First-principles data

Task: estimate the Stillinger-Weber (force field) result for ZnCd3SSe2Te [Cm] (+2% uniaxial strain along [010]).
Answer: volume per atom 27 Å3/atom